DFT results

Calculations on hexagonal NaBaSb in P-62m, no. 189 with r²SCAN+rVV10 yield an enthalpy of formation of -1.07 eV per atom.

With r2SCAN, we obtain for tetragonal ZrVP in I4/mmm, no. 139 an α_sol (flat surface) of 43 %, a −Re(ε)/Im(ε) at a wavelength of 633 nm of 0.00, an optical reflectivity at a wavelength of 633 nm of 56 %, a light transmittance τv of a layer of thickness 10 nm under daylight illumination of 17 %, a reflectance difference between polarizations at 633 nm of 1 points and a mean imaginary relative permittivity ε″ due to interband transitions in the 800–2500 nm range of 35.5.